Pt(111), with a quarter layer of O in fcc hollows (2×2), C atom (in C3H9Si; bonded to 3 H and Si; one of 3 alike) of reacted SiMe3Cl (split into C3H9Si (on O) and Cl (on Pt)), coverage 0.94 per nm² | r2SCAN ΔSCF on r2SCAN+rVV10 geometries (remark: not checked against measurements; other products may be lower) | vacuum-referenced C 1s binding-energy shift (work function of the adsorbate-free surface added) vs. C bonded to 3 H and Si in gas-phase trimethylsilyl chloride -1.11 eV | initial-state part of the C 1s shift (relative to C bonded to 3 H and Si in gaseous SiMe3Cl, after adding the adsorbate-free surface's work function) 0.53 eV | final-state (screening) part of the C 1s shift (relative to C bonded to 3 H and Si in gaseous SiMe3Cl, after adding the adsorbate-free surface's work function) -1.64 eV
bare β-Si3N4(10-10), C atom (in C6H17HfN3; bonded to 3 H and N; 4.6 Å above the adsorbate-free surface's top heavy atom; one of 3 alike) of reacted Hf(NMe2)4 (split into C6H17HfN3 (on N and Si), H (on N) and C2H6N (on Si)), coverage 0.76 per nm² | PBEsol ΔSCF on r2SCAN+rVV10 geometries (remark: not checked against measurements; other products may be lower) | C 1s binding-energy shift relative to gas-phase Hf(NMe2)4 (C bonded to 3 H and N), averaged over 8 atoms of this kind 1.44 eV
hydroxylated monoclinic HfO2(-111) surface (2.3 terminal OH/nm², 2.3 bridging OH/nm²), C atom (in C12H30N4W; bonded to 3 H and C; 4.7 Å above the adsorbate-free surface's top heavy atom; one of 3 alike) of reacted W(NtBu)2(NMe2)2 (turned into C12H31N4OW (with OH from the slab, on Hf and O)), adsorbate coverage of 0.57 per nm² | HSE06 ΔSCF on r2SCAN+rVV10 geometries (remark: not checked against measurements; other products may be lower) | core-level C 1s binding-energy shift (relative to C bonded to 3 H and C in gaseous W(NtBu)2(NMe2)2) 0.23 eV
silylated SiO2 (α-cristobalite, (101) face) with 2.4 –OSi(CH₃)₃ and 2.4 residual OH per nm², C atom (in a molecule with no bond to the surface; bonded to H and 2 C; one of 5 alike) of intact adsorbed SiPh(OMe)3, adsorbate coverage of 0.61 per nm² | HSE06 ΔSCF on r2SCAN+rVV10 geometries (remark: not checked against measurements; one of several forms of this termination) | core-level C 1s binding-energy shift (relative to C bonded to H and 2 C in gaseous SiPh(OMe)3, a mean over 5 such atoms) -0.15 eV
surface-hydroxylated m-ZrO2(-111) (4.5 OH_br/nm²), C atom (bonded to 2 H, N and C; one of 3 alike) of intact adsorbed NEt3, adsorbate coverage of 0.75 per nm² | r2SCAN ΔSCF on r2SCAN+rVV10 geometries (remark: not checked against measurements) | core-level C 1s binding-energy shift (relative to C bonded to 2 H, N and C in gaseous NEt3) -0.66 eV | initial-state part of the C 1s shift (relative to C bonded to 2 H, N and C in gaseous NEt3) 0.49 eV | final-state (screening) part of the C 1s shift (relative to C bonded to 2 H, N and C in gaseous NEt3) -1.15 eV
uncovered (110) face of tungsten, C atom (in C4H10O2P; bonded to 2 H and 2 C; one of 2 alike) of reacted BuPO3H2 (split into C4H10O2P (on W) and OH (on W)), adsorbate coverage of 0.67 per nm² | PBEsol ΔSCF on r2SCAN+rVV10 geometries (remark: not checked against measurements; other products may be lower) | core-level C 1s binding-energy shift (relative to C bonded to 2 H and 2 C in gaseous BuPO3H2, a mean over 2 such atoms, after adding the adsorbate-free surface's work function) -1.35 eV
bare Si(111), with adatoms and rest atoms (2×2), C atom (in C2H5S; bonded to 2 H, C and S) of reacted EtSH (split into C2H5S (on Si) and H (on Si)), coverage 0.65 per nm² | HSE06 ΔSCF on r2SCAN+rVV10 geometries (remark: not checked against measurements; the real surface's full reconstruction is left out; other products may be lower) | C 1s core-level shift vs. C bonded to 2 H, C and S in gas-phase EtSH -1.67 eV
Ir(111), with a quarter layer of O in fcc hollows (2×2), C atom (bonded to 3 H and C; one of 3 alike) of intact adsorbed dicobalt hexacarbonyl tert-butylacetylene, coverage 0.98 per nm² | r2SCAN ΔSCF on r2SCAN+rVV10 geometries (remark: not checked against measurements; at best metastable, as a reacted form is lower) | core-level C 1s binding-energy shift (relative to C bonded to 3 H and C in gaseous CCTBA, after adding the adsorbate-free surface's work function) -1.10 eV | initial-state part of the C 1s shift (relative to C bonded to 3 H and C in gaseous CCTBA, after adding the adsorbate-free surface's work function) 0.55 eV
amorphous Al2O3 surface at a coverage of 7.2 OH per nm², C atom (in C11H24N3Zr; bonded to 3 H and N; one of 6 alike) of reacted ZrCp(NMe2)3 (turned into C11H24N3Zr (with H from the slab, on O)), adsorbate coverage of 0.45 per nm² | PBEsol ΔSCF on r2SCAN+rVV10 geometries (remark: not checked against measurements; one small patch, and a learned potential made the glass; the surface is metastable, as it has a lower form; other products may be lower) | ΔBE(C 1s) relative to C bound to 3 H and N in CpZr(NMe2)3 vapor -0.07 eV
uncovered (111) face of copper, C atom (bonded to H and 2 C; one of 5 alike) of intact adsorbed SiPh(OMe)3, adsorbate coverage of 0.67 per nm² | RPBE ΔSCF on r2SCAN+rVV10 geometries (remark: not checked against measurements) | core-level C 1s binding-energy shift (relative to C bonded to H and 2 C in gaseous SiPh(OMe)3, a mean over 5 such atoms, after adding the adsorbate-free surface's work function) -1.15 eV
fluorinated bixbyite In2O3(111) surface (3.4 bridging F/nm²), C atom (in C5HF6O2; bonded to O and 2 C; one of 2 alike) of reacted hexafluoroacetylacetone (enol) (split into C5HF6O2 (on In) and H (on O)), adsorbate coverage of 0.56 per nm² | PBEsol ΔSCF on r2SCAN+rVV10 geometries (remark: not checked against measurements; other products may be lower; less sure, as electrons probably drifted into a level that the hole pulls down) | core-level C 1s binding-energy shift (relative to C bonded to O and 2 C in gaseous Hhfac, a mean over 2 such atoms) -1.42 eV